DFT results

Formula  Space group  System  Functional  Surface energy per unit area [J/m^2]
tetragonal FeCo₂Ni₂  I4mm, #107  (110) slab, 3.5 Å slab  r2SCAN meta-GGA  2.4